DFT results

Formula & Symmetry & Case & Method & Calculated band gap [eV] \\
\hline
ScAlTe$_{2}$ & P$\bar{6}$m2 & periodic 2/2 multilayer & WC & 0.0 \\